Computed values

Compound; Space group; Method; Result
InAlPoTe4; I-4; HSE; calculated minimum direct energy gap 2.05 eV
Na5TlSe4; I222; HSE; "calculated minimum direct energy gap 2.12 eV; density 3.65 g/cm³; energy above the convex hull of competing phases 3 meV per atom"